formula & space group & functional & result \\
\hline
Mn$_{4}$OF$_{6}$ & P4$_{2}$/nmc & r²SCAN+U & Curie–Weiss temperature -149 K \\
C$_{8}$H$_{20}$AlNO & P$\bar{1}$ & r²SCAN+rVV10 & electric field gradient (EFG) V$_{zz}$ at nitrogen nuclei -15.2 ×10²¹ V/m²; N-site field-gradient asymmetry parameter 0.86; absolute value of eQV_zz/h at the nitrogen nucleus 7.52 MHz; highest N NQR frequency 7.26 MHz; electric field gradient (EFG) V$_{zz}$ at aluminum nuclei 6.42 ×10²¹ V/m²; Al-site field-gradient asymmetry parameter 0.90 \\